Calculated properties

V2Sn (I4/mmm), (101) surface, 12.1 Å film
functional: HSE06 hybrid DFT
DOS within ~0.2 eV of E_F: 0.617 states/eV per atom

Mg3Ge2 (P43212), (100) surface, 10.6 Å film
functional: HSE06 hybrid DFT
DOS within ~0.2 eV of E_F: 0.176 states/eV per atom

Sc2PdAg (P4/mmm), (110) surface, 11.7 Å film
functional: DFT (PBEsol)
remark: doubtful: the k-mesh, or the interpolation on it, may be too coarse
DOS within ~0.2 eV of E_F: 0.832 states/eV per atom

Cr3Fe3GeAs2 (P-62m), (10-10) surface, 5.1 Å film
functional: r2SCAN meta-GGA
DOS within ~0.2 eV of E_F: 0.552 states/eV per atom
DOS spin polarization near E_F: -3.47 %
max. atomic spin moment m_s: 3.422 μB

Sc5Co4Pd (P4/mmm, tetragonal)
functional: DFT (PBEsol)
DOS within ~0.2 eV of E_F: 0.619 states/eV per atom

Ta2Nb, (10-10)-oriented film, t_film ≈ 12 Å, surface ∥ parent {211}_cubic, outermost Ta → Cr
functional: DFT (PBEsol)
DOS within ~0.2 eV of E_F: 1.308 states/eV per atom
DOS spin polarization near E_F: -1.83 %
max. atomic spin moment m_s: 2.301 μB

Ca2Mg3Y (P4/mmm, tetragonal), (1 1 0)-oriented surface, 8.1 Å thin film
functional: r2SCAN meta-GGA
DOS within ~0.2 eV of E_F: 1.110 states/eV per atom

L21 TiPd2Al, (1 1 0)-oriented surface, 10.9 Å thin film
functional: SOGGA
DOS within ~0.2 eV of E_F: 0.780 states/eV per atom

Sc3NiAl3Si2 (P-62m)
functional: DFT-LDA
DOS within ~0.2 eV of E_F: 0.455 states/eV per atom

ScInAl (P-6m2, hexagonal), (11-20)-oriented surface, 9.3 Å thin film
functional: N12
remark: doubtful
DOS within ~0.2 eV of E_F: 0.642 states/eV per atom

CaRuRhAs2 (I-4m2, tetragonal), (1 0 0)-oriented surface, 6.1 Å thin film
functional: DFT (PBEsol)
DOS within ~0.2 eV of E_F: 0.444 states/eV per atom

ScTi2Zn6 (P6/mmm, hexagonal), (10-10)-oriented surface, 6.4 Å thin film
functional: r2SCAN meta-GGA
DOS within ~0.2 eV of E_F: 1.115 states/eV per atom